{"formula": "H2O adsorbed on Al-terminated NiAl(100)", "xc": "RPBE//rev-vdW-DF2", "remark": "the same calculation in rev-vdW-DF2 missed its lab check", "ΔE_ads (negative for stable adsorption) [eV]": -0.51}
{"formula": "monoclinic ZrO2", "sg": "P2_1/c", "case": "La-for-Zr substitution paired with an O monovacancy, charge +2, spin 1/2, on the O site with 3 Zr at a mean 2.09 Å, about C1 symmetry, nucleus: O with 2 Zr at 1.98 to 2.19 Å and 1 La at 2.40 Å, 2.43 Å from the atom with the most spin", "xc": "r²SCAN on HSE06 geometries", "¹⁷O nuclear quadrupole coupling e²Qq/h [MHz]": -3.57, "site spin magnetisation (Voronoi-cell integration) [electrons]": 0.215}
{"formula": "N2 on Ru(0001) with 9.8 preadsorbed CO per nm²", "case": "1.02 nm² cell", "xc": "rev-vdW-DF2", "closest N(ads)–Ru(surf) contact [Å]": 2.05, "adsorbate N–N bond length [Å]": 1.11}
{"formula": "4H-SiC", "sg": "P63mc", "case": "Mg on Si's site next to vanadium (V, which isn't a vacancy) on Si's site, 4H polytype, charge 0, spin 1/2, on the hexagonal site of Si and the quasi-cubic site of Si, about C1 symmetry, nucleus: Si with 4 C at 1.86 to 1.89 Å, 1.86 Å from the atom with the most spin", "xc": "PBEsol on HSE06 geometries", "remark": "the isotropic part lacks core polarization", "Si-29 contact hyperfine constant [MHz]": 14.9, "²⁹Si anisotropic HFCC A_aniso (A∥ = A_iso + 2A_aniso) [MHz]": -0.16}
{"formula": "initially bare Cu2O(111), after replacing 4.8 O per nm² by 2 Cl each", "case": "1.24 nm² cell", "xc": "r²SCAN+rVV10", "remark": "a rebuilt layer, which a real surface needn't reach", "mean Bader charge before the modification, lifted surface Cu bonded to 2 Cl of the added atoms [e]": 0.64, "⟨q_Bader⟩ after modification, lifted surface Cu bonded to 2 added Cl [e]": 0.53}
{"formula": "a-Al2O3 (7.2 F/nm²)", "case": "etch step *AlF2 + *O + HF(g) + H2O(g) → *AlF2-F + *O-H + H2O(g), where F is shared with Al (HF splitting its H-F bond over AlF2 and O, with H2O as the proton's relay), at a site with one Al that starts bonded to F at 1.65, F at 1.72, O at 1.79 and O at 1.82 Å, 1.11 nm² cell", "xc": "r²SCAN+rVV10", "remark": "one patch of a glass that a learned potential made; one site of one small amorphous model; the surface is metastable, as it has a lower form", "zero-point energy correction to the co-adsorption energy of the two reactant molecules [eV]": 0.19}
{"formula": "bare Ta(110)", "case": "surface Ta atom (bonded to 10 Ta, and to Cl of the adsorbate; 0.1 Å above the adsorbate-free surface's top heavy atom; one of 4 alike) beside reacted BCl3 (split into BCl (on Ta) and 2 × Cl (on Ta)), coverage 0.81 per nm²", "xc": "r²SCAN+rVV10", "remark": "other products may be lower", "shortest Ta-Ta bond distance [Å]": 2.75, "longest Ta-Ta bond distance [Å]": 3.47, "interatomic distance of the Ta-Cl bond (substrate to adsorbate) [Å]": 2.55}
{"formula": "a-SiO2 (4.1 F/nm²)", "case": "etch step (*O)2SiF2 + CF4(g) → (*O)SiF3 + *OCF3 (CF4 breaking the Si-O back bond; once the site has reacted with 1 HF), at the Si that starts bonded to F at 1.56, F at 1.57, O at 1.60 and O at 1.60 Å, whose 1.60 Å bond breaks, 1.45 nm² cell", "xc": "transition-state theory on r²SCAN+rVV10", "remark": "this method missed its lab check on barriers; one patch of a glass that a learned potential made; one site of one small amorphous model; the surface is metastable, as it has a lower form", "log10 of the reaction rate per free site in s⁻¹ from the gas phase at 1 Torr and 25 °C": -46.2, "log10 of the reaction rate per free site in s⁻¹ from the gas phase at 1 Torr and 250 °C": -25.6, "log10 of the reaction rate per free site in s⁻¹ from the gas phase at 1 Torr and 600 °C": -14.4, "log10 of the rate constant in s⁻¹ for reaction from the adsorbed state at 25 °C": -40.5, "log10 of the rate constant in s⁻¹ for reaction from the adsorbed state at 250 °C": -18.1, "log10 of the rate constant in s⁻¹ for reaction from the adsorbed state at 600 °C": -6.1}